{"formula": "Ca₆Ag₅PdAl₉", "sg": "Cm", "case": "close pair", "xc": "PBEsol", "density of states within about 0.4 eV of the Fermi level [states/eV per atom]": 0.473}